r2SCAN predicts that an O atom (bonded to 1 In, 1 Ga and 2 Zn; to 1 In, 1 Ga and 1 Zn without the defect; 3.03 Å from the defect) at interstitial H (charge +1; as a hydroxyl; nearest metals Zn at 2.3 Å, Ga at 2.4 Å, In at 2.6 Å, Ga at 3.0 Å and In at 3.0 Å) in In-Ga-Zn oxide (amorphous, 3:2:1 metal atomic ratio) (remark: not checked against measurements; a learned potential made the glass; without the cell's charged background, about 0.2 eV higher per unit of positive charge; with the core hole its sign may differ) has an O 1s binding energy shift without final-state effects, relative to the O average in the defect-free film of 0.05 eV and a defect-induced initial-state shift in the O 1s binding energy of the same atom of 0.12 eV.
r2SCAN predicts that an O atom (bonded to 1 In and 2 Ga; 2.60 Å from the defect) at interstitial H (charge -1; as a hydroxyl; nearest metals Ga at 2.1 Å, Ga at 2.3 Å, In at 2.4 Å, Zn at 2.7 Å and Zn at 3.2 Å) in In-Ga-Zn oxide (amorphous, 2:3:1 metal atomic ratio) (remark: not checked against measurements; a learned potential made the glass; the structure isn't a minimum in HSE06; metals trap two of the electrons, and in HSE06 such forms are almost never as stable as charge +1; without the cell's charged background, about 0.2 eV higher per unit of positive charge; with the core hole its sign may differ) has an O 1s binding energy shift without final-state effects, relative to the O average in the defect-free film of 0.00 eV and a defect-induced initial-state shift in the O 1s binding energy of the same atom of 0.14 eV.
r2SCAN predicts that an O atom (bonded to 3 In; to 3 In and 1 Zn without the defect; 3.33 Å from the defect) at interstitial H (charge -1; as H on metal; nearest metals Zn at 1.6 Å, Zn at 2.4 Å, In at 2.7 Å, In at 3.3 Å and In at 3.4 Å) in amorphous oxide of In and Zn in the atomic ratio 2:1 (remark: not checked against measurements; a learned potential made the glass; usually not the lowest form at this charge; without the cell's charged background, about 0.2 eV higher per unit of positive charge; with the core hole its sign may differ) has an O 1s binding energy shift without final-state effects, relative to the O average in the defect-free film of -0.44 eV and a defect-induced initial-state shift in the O 1s binding energy of the same atom of -0.11 eV.
r2SCAN predicts that an O atom (bonded to 1 In and 2 Ga; 2.08 Å from the defect) at an O vacancy holding two H (charge +2; as one H on metal and a hydroxyl; the missing O was bonded to 2 In and 1 Ga; nearest metals Ga at 1.8 Å, In at 2.3 Å, In at 2.9 Å, In at 3.7 Å and Ga at 3.7 Å) in amorphous oxide of In and Ga in the atomic ratio 1:1 (remark: not checked against measurements; a learned potential made the glass; without the cell's charged background, about 0.2 eV higher per unit of positive charge; with the core hole its sign may differ) has an O 1s binding energy shift without final-state effects, relative to the O average in the defect-free film of 0.30 eV and a defect-induced initial-state shift in the O 1s binding energy of the same atom of 0.33 eV.
r2SCAN gives an O atom (bonded to 1 In, 1 Ga and 2 Zn; 3.15 Å from the defect) at interstitial H (charge -1; as H on metal; nearest metals Zn at 1.7 Å, Zn at 1.8 Å, Zn at 1.9 Å, Zn at 2.4 Å and Ga at 3.1 Å) in In-Ga-Zn oxide (amorphous, 1:3:6 metal atomic ratio) (remark: not checked against measurements; a learned potential made the glass; usually not the lowest form at this charge; includes a lasting rearrangement of the glass; without the cell's charged background, about 0.2 eV higher per unit of positive charge; with the core hole its sign may differ) an O 1s binding energy shift without final-state effects, relative to the O average in the defect-free film of 0.11 eV and a defect-induced initial-state shift in the O 1s binding energy of the same atom of 0.10 eV.
r2SCAN gives an O atom (bonded to 3 Ga; 3.85 Å from the defect) (the higher in shift of 2 such) at an O vacancy (charge +2; the missing O was bonded to 3 Ga; nearest metals Ga at 1.7 Å, Ga at 2.1 Å, Ga at 2.8 Å, Ga at 3.1 Å and Ga at 3.6 Å) in amorphous Ga2O3 (remark: not checked against measurements; a learned potential made the glass; includes a lasting rearrangement of the glass; without the cell's charged background, about 0.2 eV higher per unit of positive charge; with the core hole its sign may differ) an O 1s binding energy shift without final-state effects, relative to the O average in the defect-free film of 0.09 eV and a defect-induced initial-state shift in the O 1s binding energy of the same atom of 0.57 eV.
r2SCAN gives an O atom (bonded to 2 Ga and 1 Zn; 3.44 Å from the defect) at interstitial H (charge -1; as H on metal; nearest metals Ga at 1.5 Å, Zn at 2.2 Å, Ga at 2.7 Å, Ga at 3.2 Å and Zn at 3.7 Å) in amorphous Ga-Zn oxide (Ga:Zn = 2:1) (remark: not checked against measurements; a learned potential made the glass; usually not the lowest form at this charge; without the cell's charged background, about 0.2 eV higher per unit of positive charge; with the core hole its sign may differ) an O 1s binding energy shift without final-state effects, relative to the O average in the defect-free film of -0.52 eV and a defect-induced initial-state shift in the O 1s binding energy of the same atom of -0.18 eV.
r2SCAN gives an O atom (bonded to 3 In; 3.65 Å from the defect) at an O vacancy (charge +2; the missing O was bonded to 2 In, 1 Ga and 1 Zn; nearest metals Zn at 2.3 Å, In at 2.5 Å, In at 2.7 Å, Ga at 2.9 Å and In at 3.1 Å) in amorphous In-Ga-Zn oxide (In:Ga:Zn = 3:1:1) (remark: not checked against measurements; a learned potential made the glass; without the cell's charged background, about 0.2 eV higher per unit of positive charge; with the core hole its sign may differ) an O 1s binding energy shift without final-state effects, relative to the O average in the defect-free film of -0.17 eV and a defect-induced initial-state shift in the O 1s binding energy of the same atom of -0.04 eV.
r2SCAN predicts that an O atom (bonded to 2 Ga and 1 Zn; 2.49 Å from the defect) at an O vacancy holding one H (charge -1; as H on metal; the missing O was bonded to 2 Ga and 1 Zn; nearest metals Zn at 1.7 Å, Ga at 1.9 Å, Zn at 2.5 Å, Zn at 3.0 Å and Ga at 3.1 Å) in amorphous oxide of Ga and Zn in the atomic ratio 1:1 (remark: not checked against measurements; a learned potential made the glass; metals trap two of the electrons; includes a lasting rearrangement of the glass; without the cell's charged background, about 0.2 eV higher per unit of positive charge; with the core hole its sign may differ) has an O 1s binding energy shift without final-state effects, relative to the O average in the defect-free film of -0.13 eV and a defect-induced initial-state shift in the O 1s binding energy of the same atom of -0.30 eV.
r2SCAN gives an O atom (of a hydroxyl; neighbours Ga at 1.98 Å (which has 3 O), Ga at 2.14 Å (5 O), In at 2.26 Å (5 O); H at 0.973 Å; 0.97 Å from the defect) at interstitial H (charge -1; as a hydroxyl; nearest metals Ga at 2.4 Å, Ga at 2.7 Å, Ga at 2.7 Å, Zn at 2.7 Å and Zn at 2.7 Å) in In-Ga-Zn oxide (amorphous, 1:3:2 metal atomic ratio) (remark: not checked against measurements; a learned potential made the glass; metals trap two of the electrons, and in HSE06 such forms are almost never as stable as charge +1; includes a lasting rearrangement of the glass; without the cell's charged background, about 0.2 eV higher per unit of positive charge; with the core hole its sign may differ) an O 1s binding energy shift without final-state effects, relative to the O average in the defect-free film of 1.13 eV and a defect-induced initial-state shift in the O 1s binding energy of the same atom of 1.67 eV.
r2SCAN gives an O atom (bonded to 1 Ga and 2 Zn; to 2 Ga and 2 Zn without the defect; 2.58 Å from the defect) at an O vacancy (charge +2; the missing O was bonded to 1 In, 2 Ga and 1 Zn; nearest metals In at 1.9 Å, Ga at 2.2 Å, Zn at 2.2 Å, Ga at 2.3 Å and Zn at 2.9 Å) in In-Ga-Zn oxide (amorphous, 2:1:1 metal atomic ratio) (remark: not checked against measurements; a learned potential made the glass; without the cell's charged background, about 0.2 eV higher per unit of positive charge; with the core hole its sign may differ) an O 1s binding energy shift without final-state effects, relative to the O average in the defect-free film of 0.48 eV and a defect-induced initial-state shift in the O 1s binding energy of the same atom of 0.17 eV.
r2SCAN gives an O atom (bonded to 2 Ga and 1 Zn; 3.15 Å from the defect) at interstitial H (charge -1; as a hydroxyl; nearest metals Ga at 2.3 Å, Ga at 2.3 Å, Zn at 3.0 Å, Ga at 3.0 Å and Ga at 3.1 Å) in amorphous oxide of Ga and Zn in the atomic ratio 5:1 (remark: not checked against measurements; a learned potential made the glass; the structure isn't a minimum in HSE06; metals trap two of the electrons; without the cell's charged background, about 0.2 eV higher per unit of positive charge; with the core hole its sign may differ) an O 1s binding energy shift without final-state effects, relative to the O average in the defect-free film of 0.21 eV and a defect-induced initial-state shift in the O 1s binding energy of the same atom of 0.15 eV.
r2SCAN predicts that an O atom (bonded to 3 In and 1 Zn; 2.86 Å from the defect) at interstitial H (charge +1; as a hydroxyl; nearest metals Zn at 2.3 Å, Zn at 2.3 Å, Zn at 2.6 Å, Zn at 2.9 Å and In at 3.0 Å) in amorphous oxide of In and Zn in the atomic ratio 1:1 (remark: not checked against measurements; a learned potential made the glass; without the cell's charged background, about 0.2 eV higher per unit of positive charge; with the core hole its sign may differ) has an O 1s binding energy shift without final-state effects, relative to the O average in the defect-free film of 0.57 eV and a defect-induced initial-state shift in the O 1s binding energy of the same atom of 0.04 eV.
r2SCAN predicts that an O atom (bonded to 3 In; 3.20 Å from the defect) at an O vacancy (charge +2; the missing O was bonded to 2 In and 1 Ga; nearest metals In at 2.3 Å, In at 2.3 Å, Ga at 3.2 Å, Ga at 3.3 Å and Ga at 3.3 Å) in In-Ga-Zn oxide (amorphous, 1:1:2 metal atomic ratio) (remark: not checked against measurements; a learned potential made the glass; includes a lasting rearrangement of the glass; without the cell's charged background, about 0.2 eV higher per unit of positive charge; with the core hole its sign may differ) has an O 1s binding energy shift without final-state effects, relative to the O average in the defect-free film of -0.03 eV and a defect-induced initial-state shift in the O 1s binding energy of the same atom of 0.09 eV.
r2SCAN gives an O atom (bonded to 1 In and 3 Ga; 3.75 Å from the defect) at an O vacancy holding two H (charge +2; as one H on metal and a hydroxyl; the missing O was bonded to 1 In and 2 Ga; nearest metals Ga at 1.9 Å, In at 2.2 Å, Ga at 2.5 Å, Ga at 2.8 Å and Ga at 3.6 Å) in amorphous In-Ga oxide (In:Ga = 1:2) (remark: not checked against measurements; a learned potential made the glass; without the cell's charged background, about 0.2 eV higher per unit of positive charge; with the core hole its sign may differ) an O 1s binding energy shift without final-state effects, relative to the O average in the defect-free film of 0.26 eV and a defect-induced initial-state shift in the O 1s binding energy of the same atom of 0.13 eV.
r2SCAN gives an O atom (bonded to 3 In and 1 Ga; 3.38 Å from the defect) at an O vacancy holding one H (charge +1; as H on metal; the missing O was bonded to 4 In; nearest metals In at 2.2 Å, In at 2.2 Å, In at 2.4 Å, In at 2.6 Å and In at 3.6 Å) in amorphous oxide of In and Ga in the atomic ratio 2:1 (remark: not checked against measurements; a learned potential made the glass; without the cell's charged background, about 0.2 eV higher per unit of positive charge; with the core hole its sign may differ) an O 1s binding energy shift without final-state effects, relative to the O average in the defect-free film of 0.41 eV and a defect-induced initial-state shift in the O 1s binding energy of the same atom of 0.04 eV.
r2SCAN predicts that an O atom (bonded to 2 In, 1 Ga and 1 Zn; 3.82 Å from the defect) at interstitial H (charge +1; as a hydroxyl; nearest metals Zn at 2.4 Å, In at 2.5 Å, Zn at 2.7 Å, In at 2.7 Å and Ga at 3.0 Å) in amorphous In-Ga-Zn oxide (In:Ga:Zn = 2:1:3) (remark: not checked against measurements; a learned potential made the glass; includes a lasting rearrangement of the glass; without the cell's charged background, about 0.2 eV higher per unit of positive charge; with the core hole its sign may differ) has an O 1s binding energy shift without final-state effects, relative to the O average in the defect-free film of -0.15 eV and a defect-induced initial-state shift in the O 1s binding energy of the same atom of 0.35 eV.
r2SCAN predicts that an O atom (bonded to 1 Ga and 2 Zn; 3.47 Å from the defect) at an O vacancy (charge +2; the missing O was bonded to 1 Ga and 3 Zn; nearest metals Zn at 2.5 Å, Zn at 2.7 Å, Zn at 2.8 Å, Zn at 2.9 Å and Ga at 3.0 Å) in amorphous Ga-Zn oxide (Ga:Zn = 1:2) (remark: not checked against measurements; a learned potential made the glass; includes a lasting rearrangement of the glass; without the cell's charged background, about 0.2 eV higher per unit of positive charge; with the core hole its sign may differ) has an O 1s binding energy shift without final-state effects, relative to the O average in the defect-free film of -0.26 eV and a defect-induced initial-state shift in the O 1s binding energy of the same atom of 0.03 eV.
r2SCAN predicts that an O atom (bonded to 1 Ga and 2 Zn; 3.16 Å from the defect) at an O vacancy holding one H (charge +1; as H on metal; the missing O was bonded to 2 In and 1 Zn; nearest metals In at 2.0 Å, Zn at 2.1 Å, In at 2.1 Å, Zn at 2.9 Å and Ga at 3.6 Å) in amorphous In-Ga-Zn oxide (In:Ga:Zn = 2:1:2) (remark: not checked against measurements; a learned potential made the glass; without the cell's charged background, about 0.2 eV higher per unit of positive charge; with the core hole its sign may differ) has an O 1s binding energy shift without final-state effects, relative to the O average in the defect-free film of 0.19 eV and a defect-induced initial-state shift in the O 1s binding energy of the same atom of 0.14 eV.
r2SCAN gives an O atom (bonded to 2 In and 2 Zn; 3.42 Å from the defect) at interstitial H (charge -1; as a hydroxyl; nearest metals Zn at 2.5 Å, Zn at 2.6 Å, Zn at 2.6 Å, In at 2.7 Å and In at 2.7 Å) in amorphous oxide of In and Zn in the atomic ratio 1:2 (remark: not checked against measurements; a learned potential made the glass; it may ionize in a larger cell; metals trap two of the electrons, and in HSE06 such forms are almost never as stable as charge +1; includes a lasting rearrangement of the glass; without the cell's charged background, about 0.2 eV higher per unit of positive charge; with the core hole its sign may differ) an O 1s binding energy shift without final-state effects, relative to the O average in the defect-free film of 0.23 eV and a defect-induced initial-state shift in the O 1s binding energy of the same atom of 0.08 eV.
r2SCAN gives an O atom (bonded to 4 In; 3.97 Å from the defect) at an O vacancy (charge +2; the missing O was bonded to 4 In; nearest metals In at 2.2 Å, In at 2.2 Å, In at 2.4 Å, In at 2.4 Å and In at 3.0 Å) in amorphous oxide of In and Zn in the atomic ratio 5:1 (remark: not checked against measurements; a learned potential made the glass; without the cell's charged background, about 0.2 eV higher per unit of positive charge; with the core hole its sign may differ) an O 1s binding energy shift without final-state effects, relative to the O average in the defect-free film of 0.21 eV and a defect-induced initial-state shift in the O 1s binding energy of the same atom of 0.15 eV.